Crystal, Symmetry, Case, Method, Remark, Result, lab value
(SeBrF5)(SeF6)11, P1, -, HSE06, -, computed band gap with spin-orbit coupling 3.25 eV, -
AgPS, Pnma, -, r²SCAN, -, density 4.55 g/cm³; energy above competing phases 35 meV/atom; cohesive energy 3.23 eV/atom, -
TiRh2Cu, P4/mmm, -, r²SCAN, -, net magnetic moment 0.0 μB/atom, -
Ce2Ru3Ir3B4(11-23) surface, P6/mmm, -, r²SCAN, -, surface energy 2.3 J/m2, -
RbCO2N6, P-1, -, r²SCAN, -, bulk modulus 17 GPa, -
sanbornite (BaSi2O5), -, -, r2SCAN+rVV10, -, bulk modulus 60 GPa, -
Pb7Ti12SnO32, Cm, -, HSE06+D3, -, computed band gap with spin-orbit coupling 2.57 eV; density 6.32 g/cm³; energy above competing phases 51 meV/atom, -
Ho3Er3MnBi2, P-62m, -, r²SCAN, -, volume 28 Å³/atom, -
Na3AlP2, Ibam, -, r2SCAN+rVV10, -, density 1.99 g/cm³; energy above competing phases -62 meV/atom; cohesive energy 3.02 eV/atom, "density = 1.94 g/cm³ (orthorhombic, X-ray density)"
Hf5Si3, P6_3/mcm, -, r²SCAN, -, mean energy of a set of vacancies 2.26 eV, -
KLaMo2O8, C2/m, -, r2SCAN+rVV10, -, volume 14 Å³/atom, -
Tl2HfSe3, P2_1/m, -, r²SCAN, -, electronic permittivity by r2SCAN 9.29, -
Ag16Cd8ZrSi7S32(11-1) surface, Cm, -, r²SCAN, perhaps lowered by a distortion, surface energy 0.5 J/m2, -
Pr5Eu, Cmmm, (010) surface, r²SCAN, "on the Pr side of (010), with the saddle 0.26 eV below the gas", barrier to splitting gaseous H2 in r2SCAN 0 eV, -
chalcopyrite MgSiAs2, I-42d, -, G0W0 from r2SCAN (with r2SCAN's spin-orbit coupling added), -, computed least direct gap by G0W0 with spin-orbit coupling 2.05 eV; computed excess of the least direct gap over the band gap by G0W0 with spin-orbit coupling 0.00 eV, -
Zr2CN, R-3m, -, r²SCAN, -, surface energy of the lowest termination of the easiest face at the N-rich limit 1.63 J/m²; work function of the lowest termination of the easiest face at the N-rich limit 2.75 eV, -